Compound & Space group & System & Functional & Remark & Result & observed \\
\hline
Be3CdTe4 & P-43m & on the lattice of Be3ZnTe4 & GFN1-xTB (tight binding) & - & frequency of the lowest Γ-point optical mode (negative values denote imaginary frequencies) 70.36 1/cm & - \\
TiV2RuN4 & P-3m1, #164 & - & r2SCAN+SOC & - & enthalpy of formation -0.93 eV per atom & - \\
La2Co3Ge & R-3m, #166 & in the La2Rh3Ge lattice & HSE06 & - & calculated VBM–CBM gap 0.00 eV & - \\
RhCuTe4 & P2/m, #10 & +1.6% [100] uniaxial strain & PBEsol+SOC & - & density of electronic states g(E) within roughly 0.2 eV on either side of the Fermi level 0.397 states/eV per atom & - \\
Si & Ia-3, #206 & - & PET-OMAD-S (machine-learned potential) & - & Voigt–Reuss–Hill shear modulus 38.79 GPa; Young's modulus (Voigt–Reuss–Hill average) 101.0 GPa; second-order elastic constant C11 149.2 GPa; second-order elastic constant C12 52.65 GPa; second-order elastic constant C44 33.49 GPa; Poisson's ratio from the Hill-averaged bulk and shear moduli 0.302 & Si (Fd-3m): shear modulus 63.7 GPa (300 K), Poisson's ratio 0.23 (substrate, approximate); Si (diamond, Fd-3m): Young's modulus 169 GPa (298 K, in the (111) plane) \\
Pb2SnZnTe4 & Pm, #6 & - & r2SCAN & - & enthalpy of formation -0.34 eV per atom & - \\
MgHg4S4Se & R3m & -0.8% biaxial strain in the (0001) plane & PBEsol & - & elastic strain energy 0.956 meV per atom; mean in-plane stress σ∥ (positive = tensile) -0.752 GPa & - \\
Hf2BiN & P63/mmc, #194 & - & PBEsol & - & bulk modulus K 149 GPa & - \\
Mg3Pt2Cu & P4/mmm, #123 & - & HSE06 & - & cell volume per atom 15.6 Å³/atom & - \\
Cs2NaIrF6 & Fm-3m, #225 & - & LDA & - & calculated VBM–CBM gap 2.19 eV & - \\
TiGe3C4 & P3m1 & on the lattice of TiSi3C4 & HSE06 & - & calculated VBM–CBM gap 1.34 eV & - \\
cotunnite-type SrH2 & Pnma, #62 & - & PET-OMAD-S (machine-learned potential) & - & Voigt–Reuss–Hill shear modulus 24.74 GPa; Young's modulus (Voigt–Reuss–Hill average) 61.15 GPa; Poisson's ratio from the Hill-averaged bulk and shear moduli 0.236; longitudinal acoustic velocity (polycrystalline average) 4.534 km s⁻¹; transverse elastic wave velocity in the polycrystal 2.665 km s⁻¹; Debye temperature from elastic constants 362.8 K & - \\
LaPdGaAl2 & Imm2, #44 & - & PBEsol & without LO-TO splitting & highest phonon wavenumber at q = 0 (without LO–TO splitting) 324 1/cm & - \\
Mg2GeO4 & Fd-3m & +1% biaxial strain in the (001) plane & r2SCAN & - & elastic strain energy 1.938 meV per atom; mean in-plane stress σ∥ (positive = tensile) 3.052 GPa & - \\
RhCu & Pm-3m, #221 & - & rVV10 & - & density of electronic states g(E) within roughly 0.2 eV on either side of the Fermi level 1.186 states/eV per atom; mean magnitude of the group velocity on the Fermi surface 3.302 10⁵ m/s; spin polarization near EF -41.54 %; Voigt–Reuss–Hill shear modulus 45.47 GPa; Young's modulus (Voigt–Reuss–Hill average) 125.5 GPa; second-order elastic constant C11 184.1 GPa & - \\
AlIn3AsSb3 & Pmm2, #25 & - & PET-OMAD-S (machine-learned potential) & - & bulk modulus K 45 GPa & - \\